DFT results

Task: estimate the r2SCAN shifted to the HSE06 gap result for Cs₂TlZn₂F₇ (I4/mmm).
Answer: direct absorption onset at α = 1 μm⁻¹ 5.92 eV, computed excess of the optical onset over the energy gap 0.36 eV, direct absorption onset at α = 10 μm⁻¹ 5.95 eV, α_direct at λ = 589 nm 0.00 per μm and ideal solar cell efficiency for a 0.5 μm thick absorber with direct absorption only 0.0 %

Task: estimate the r2SCAN+U shifted to the HSE06 gap result for VSiO(PO₄)₂ (P4/ncc).
Answer: direct absorption onset at α = 1 μm⁻¹ 5.55 eV, computed excess of the optical onset over the energy gap 1.26 eV, direct absorption onset at α = 10 μm⁻¹ 6.51 eV, α_direct at λ = 589 nm 0.00 per μm and ideal solar cell efficiency for a 0.5 μm thick absorber with direct absorption only 0.0 %

Q: What does r2SCAN+rVV10 shifted to the HSE06 gap give for C15H21BrO (P21)?
A: The direct absorption onset at α = 1 μm⁻¹ is 5.57 eV, the computed excess of the optical onset over the energy gap is 0.08 eV, the direct absorption onset at α = 10 μm⁻¹ is 6.03 eV, the α_direct at λ = 589 nm is 0.00 per μm and the ideal solar cell efficiency for a 0.5 μm thick absorber with direct absorption only is 0.0 %.

Task: estimate the r2SCAN shifted to the HSE06 gap result for PbCu₃TeO₇ (Pnma).
Answer: direct absorption onset at α = 1 μm⁻¹ 3.02 eV, computed excess of the optical onset over the energy gap 0.34 eV, direct absorption onset at α = 10 μm⁻¹ 3.40 eV, α_direct at λ = 589 nm 0.00 per μm and ideal solar cell efficiency for a 0.5 μm thick absorber with direct absorption only 4.3 %

Q: What does r2SCAN+rVV10 shifted to the HSE06 gap give for C₈H₆ClN₃O (P-1)?
A: The direct absorption onset at α = 1 μm⁻¹ is 4.37 eV, the computed excess of the optical onset over the energy gap is 0.09 eV, the direct absorption onset at α = 10 μm⁻¹ is 4.42 eV, the α_direct at λ = 589 nm is 0.00 per μm and the ideal solar cell efficiency for a 0.5 μm thick absorber with direct absorption only is 0.0 %.

Q: What does r2SCAN+U shifted to the HSE06 gap give for MgV4O9 (P4/n)?
A: The direct absorption onset at α = 1 μm⁻¹ is 3.96 eV, the computed excess of the optical onset over the energy gap is 0.07 eV, the direct absorption onset at α = 10 μm⁻¹ is 4.22 eV, the α_direct at λ = 589 nm is 0.00 per μm and the ideal solar cell efficiency for a 0.5 μm thick absorber with direct absorption only is 0.0 %.

Task: estimate the r2SCAN shifted to the HSE06 gap result for Li₃Ca₂TaO₆ (C2/m).
Answer: direct absorption onset at α = 1 μm⁻¹ 6.26 eV, computed excess of the optical onset over the energy gap 0.19 eV, direct absorption onset at α = 10 μm⁻¹ 6.45 eV, α_direct at λ = 589 nm 0.00 per μm and ideal solar cell efficiency for a 0.5 μm thick absorber with direct absorption only 0.0 %

Q: What does r2SCAN+rVV10 shifted to the HSE06 gap give for ordered Mg₀.₅Zn₀.₅Se (Pnma)?
A: The direct absorption onset at α = 1 μm⁻¹ is 3.23 eV, the computed excess of the optical onset over the energy gap is 0.10 eV, the direct absorption onset at α = 10 μm⁻¹ is 4.04 eV, the α_direct at λ = 589 nm is 0.00 per μm and the ideal solar cell efficiency for a 0.5 μm thick absorber with direct absorption only is 2.6 %.

Q: What does r2SCAN+rVV10 shifted to the HSE06 gap give for CoC₄N₂H₄Cl₂ (Cmmm)?
A: The direct absorption onset at α = 1 μm⁻¹ is 3.11 eV, the computed excess of the optical onset over the energy gap is 0.19 eV, the direct absorption onset at α = 10 μm⁻¹ is 3.30 eV, the α_direct at λ = 589 nm is 0.00 per μm and the ideal solar cell efficiency for a 0.5 μm thick absorber with direct absorption only is 3.1 %.

Task: estimate the r2SCAN shifted to the HSE06 gap result for Gd(SH)S (P2₁/m).
Answer: direct absorption onset at α = 1 μm⁻¹ 3.41 eV, computed excess of the optical onset over the energy gap 0.32 eV, direct absorption onset at α = 10 μm⁻¹ 3.72 eV, α_direct at λ = 589 nm 0.00 per μm and ideal solar cell efficiency for a 0.5 μm thick absorber with direct absorption only 1.9 %

Task: estimate the r2SCAN+rVV10 shifted to the HSE06 gap result for C₆H₂O₂Cl₄·3H₂O (P-1).
Answer: direct absorption onset at α = 1 μm⁻¹ 4.47 eV, computed excess of the optical onset over the energy gap 0.38 eV, direct absorption onset at α = 10 μm⁻¹ 4.60 eV, α_direct at λ = 589 nm 0.00 per μm and ideal solar cell efficiency for a 0.5 μm thick absorber with direct absorption only 0.0 %

Task: estimate the r2SCAN shifted to the HSE06 gap result for CsK2B4PO10 (P-1).
Answer: direct absorption onset at α = 1 μm⁻¹ 7.52 eV, computed excess of the optical onset over the energy gap 0.84 eV, direct absorption onset at α = 10 μm⁻¹ 8.20 eV, α_direct at λ = 589 nm 0.00 per μm and ideal solar cell efficiency for a 0.5 μm thick absorber with direct absorption only 0.0 %

Q: What does r2SCAN shifted to the HSE06 gap give for KYO₂ (R-3m)?
A: The direct absorption onset at α = 1 μm⁻¹ is 5.81 eV, the computed excess of the optical onset over the energy gap is 0.19 eV, the direct absorption onset at α = 10 μm⁻¹ is 5.97 eV, the α_direct at λ = 589 nm is 0.00 per μm and the ideal solar cell efficiency for a 0.5 μm thick absorber with direct absorption only is 0.0 %.

Q: What does r2SCAN shifted to the HSE06 gap give for Sr2SF2 (P-3m1)?
A: The direct absorption onset at α = 1 μm⁻¹ is 5.26 eV, the computed excess of the optical onset over the energy gap is 0.63 eV, the direct absorption onset at α = 10 μm⁻¹ is 5.40 eV, the α_direct at λ = 589 nm is 0.00 per μm and the ideal solar cell efficiency for a 0.5 μm thick absorber with direct absorption only is 0.0 %.

Q: What does r2SCAN+U shifted to the HSE06 gap give for KCrSnO₄ (Pm)?
A: The direct absorption onset at α = 1 μm⁻¹ is 4.87 eV, the computed excess of the optical onset over the energy gap is 0.64 eV, the direct absorption onset at α = 10 μm⁻¹ is 5.17 eV, the α_direct at λ = 589 nm is 0.00 per μm and the ideal solar cell efficiency for a 0.5 μm thick absorber with direct absorption only is 0.0 %.

Q: What does r2SCAN shifted to the HSE06 gap give for ZnInF5 (C2/c)?
A: The direct absorption onset at α = 1 μm⁻¹ is 6.61 eV, the computed excess of the optical onset over the energy gap is 1.06 eV, the direct absorption onset at α = 10 μm⁻¹ is 7.42 eV, the α_direct at λ = 589 nm is 0.00 per μm and the ideal solar cell efficiency for a 0.5 μm thick absorber with direct absorption only is 0.0 %.

Task: estimate the r2SCAN shifted to the HSE06 gap result for palmierite-type tribarium phosphate.
Answer: direct absorption onset at α = 1 μm⁻¹ 7.38 eV, computed excess of the optical onset over the energy gap 0.38 eV, direct absorption onset at α = 10 μm⁻¹ 7.55 eV, α_direct at λ = 589 nm 0.00 per μm and ideal solar cell efficiency for a 0.5 μm thick absorber with direct absorption only 0.0 %

Task: estimate the r2SCAN shifted to the HSE06 gap result for Mg₂ZnSeS₂ (Cmc2₁).
Answer: direct absorption onset at α = 1 μm⁻¹ 3.85 eV, computed excess of the optical onset over the energy gap 0.04 eV, direct absorption onset at α = 10 μm⁻¹ 4.89 eV, α_direct at λ = 589 nm 0.00 per μm and ideal solar cell efficiency for a 0.5 μm thick absorber with direct absorption only 0.2 %

Q: What does r2SCAN+rVV10 shifted to the HSE06 gap give for Fr₄PuO₅ (I4)?
A: The direct absorption onset at α = 1 μm⁻¹ is 3.28 eV, the computed excess of the optical onset over the energy gap is 0.17 eV, the direct absorption onset at α = 10 μm⁻¹ is 4.22 eV, the α_direct at λ = 589 nm is 0.00 per μm and the ideal solar cell efficiency for a 0.5 μm thick absorber with direct absorption only is 0.5 %.

Q: What does r2SCAN shifted to the HSE06 gap give for CsLiWO4 (Cc)?
A: The direct absorption onset at α = 1 μm⁻¹ is 6.70 eV, the computed excess of the optical onset over the energy gap is 0.43 eV, the direct absorption onset at α = 10 μm⁻¹ is 6.80 eV, the α_direct at λ = 589 nm is 0.00 per μm and the ideal solar cell efficiency for a 0.5 μm thick absorber with direct absorption only is 0.0 %.

Q: What does r2SCAN+rVV10 shifted to the HSE06 gap give for KZnGaBr₄ (P2₁/m)?
A: The direct absorption onset at α = 1 μm⁻¹ is 4.53 eV, the computed excess of the optical onset over the energy gap is 0.20 eV, the direct absorption onset at α = 10 μm⁻¹ is 4.71 eV, the α_direct at λ = 589 nm is 0.00 per μm and the ideal solar cell efficiency for a 0.5 μm thick absorber with direct absorption only is 0.0 %.

Task: estimate the r2SCAN+rVV10 shifted to the HSE06 gap result for NbAsO4 (P-1).
Answer: direct absorption onset at α = 1 μm⁻¹ 4.09 eV, computed excess of the optical onset over the energy gap 0.28 eV, direct absorption onset at α = 10 μm⁻¹ 4.44 eV, α_direct at λ = 589 nm 0.00 per μm and ideal solar cell efficiency for a 0.5 μm thick absorber with direct absorption only 0.0 %

Task: estimate the r2SCAN shifted to the HSE06 gap result for LaYSb₂O₈ (I-4).
Answer: direct absorption onset at α = 1 μm⁻¹ 4.47 eV, computed excess of the optical onset over the energy gap 0.01 eV, direct absorption onset at α = 10 μm⁻¹ 5.03 eV, α_direct at λ = 589 nm 0.00 per μm and ideal solar cell efficiency for a 0.5 μm thick absorber with direct absorption only 0.0 %

Task: estimate the r2SCAN+rVV10 shifted to the HSE06 gap result for C₈H₁₂NNaO₁₀ (P-1).
Answer: direct absorption onset at α = 1 μm⁻¹ 3.84 eV, computed excess of the optical onset over the energy gap 0.08 eV, direct absorption onset at α = 10 μm⁻¹ 4.00 eV, α_direct at λ = 589 nm 0.00 per μm and ideal solar cell efficiency for a 0.5 μm thick absorber with direct absorption only 0.2 %

Task: estimate the r2SCAN shifted to the HSE06 gap result for delafossite AgScO2 (R-3m).
Answer: direct absorption onset at α = 1 μm⁻¹ 4.17 eV, computed excess of the optical onset over the energy gap 0.65 eV, direct absorption onset at α = 10 μm⁻¹ 4.22 eV, α_direct at λ = 589 nm 0.00 per μm and ideal solar cell efficiency for a 0.5 μm thick absorber with direct absorption only 0.0 %

Q: What does r2SCAN shifted to the HSE06 gap + spin-orbit coupling give for potassium lead tribromide (Cmcm)?
A: The direct absorption onset at α = 1 μm⁻¹ is 2.97 eV, the computed excess of the optical onset over the energy gap is 0.14 eV, the direct absorption onset at α = 10 μm⁻¹ is 3.37 eV, the α_direct at λ = 589 nm is 0.00 per μm and the ideal solar cell efficiency for a 0.5 μm thick absorber with direct absorption only is 4.8 %.

Q: What does r2SCAN shifted to the HSE06 gap give for K₂SnP₂O₇ (P2₁/c)?
A: The direct absorption onset at α = 1 μm⁻¹ is 5.39 eV, the computed excess of the optical onset over the energy gap is 0.06 eV, the direct absorption onset at α = 10 μm⁻¹ is 5.48 eV, the α_direct at λ = 589 nm is 0.00 per μm and the ideal solar cell efficiency for a 0.5 μm thick absorber with direct absorption only is 0.0 %.

Task: estimate the r2SCAN shifted to the HSE06 gap result for Nd(HF)(BF4)2F (P21/m) (remark: 4f levels left out).
Answer: direct absorption onset at α = 1 μm⁻¹ 10.25 eV, computed excess of the optical onset over the energy gap 0.17 eV, direct absorption onset at α = 10 μm⁻¹ 10.61 eV, α_direct at λ = 589 nm 0.00 per μm and ideal solar cell efficiency for a 0.5 μm thick absorber with direct absorption only 0.0 %

Task: estimate the r2SCAN+rVV10 shifted to the HSE06 gap result for C₁₁H₁₃ClN₂O₂ (P2₁).
Answer: direct absorption onset at α = 1 μm⁻¹ 4.17 eV, computed excess of the optical onset over the energy gap 0.00 eV, direct absorption onset at α = 10 μm⁻¹ 4.21 eV, α_direct at λ = 589 nm 0.00 per μm and ideal solar cell efficiency for a 0.5 μm thick absorber with direct absorption only 0.0 %

Q: What does r2SCAN shifted to the HSE06 gap give for CsNa₃Li₁₂Ge₄O₁₆ (I4/m)?
A: The direct absorption onset at α = 1 μm⁻¹ is 6.08 eV, the computed excess of the optical onset over the energy gap is 0.30 eV, the direct absorption onset at α = 10 μm⁻¹ is 6.50 eV, the α_direct at λ = 589 nm is 0.00 per μm and the ideal solar cell efficiency for a 0.5 μm thick absorber with direct absorption only is 0.0 %.

Task: estimate the r2SCAN shifted to the HSE06 gap result for CsBa₂ReO₆ (R-3).
Answer: direct absorption onset at α = 1 μm⁻¹ 3.70 eV, computed excess of the optical onset over the energy gap 0.27 eV, direct absorption onset at α = 10 μm⁻¹ 4.11 eV, α_direct at λ = 589 nm 0.00 per μm and ideal solar cell efficiency for a 0.5 μm thick absorber with direct absorption only 0.5 %

Q: What does r2SCAN shifted to the HSE06 gap give for TbYO₂Te (P2₁/m) (remark: 4f levels left out)?
A: The direct absorption onset at α = 1 μm⁻¹ is 3.44 eV, the computed excess of the optical onset over the energy gap is 0.78 eV, the direct absorption onset at α = 10 μm⁻¹ is 4.00 eV, the α_direct at λ = 589 nm is 0.00 per μm and the ideal solar cell efficiency for a 0.5 μm thick absorber with direct absorption only is 1.4 %.